Q: What does DFT (PBEsol) give for a H$_{i}$ (q = 0) center in O$_{4}$SiZn$_{2}$ phase II (28-site supercell)?
A: The largest atomic shift in the host crystal is 0.303 Å.